{"compound": "bare Cu(111) slab", "system": "S atom (bonded to C and S, and to Cu of the surface; one of 2 alike) of intact adsorbed Me2S2, surface coverage 1.14 nm⁻²", "method": "r²SCAN+rVV10", "remark": "at best metastable, as a reacted form is lower", "bonded S–C distance [Å]": 1.82, "d_S-S [Å]": 2.10, "length of the S-Cu bond to the substrate [Å]": 2.31, "height above the topmost non-hydrogen atom of the adsorbate-free surface [Å]": 2.4}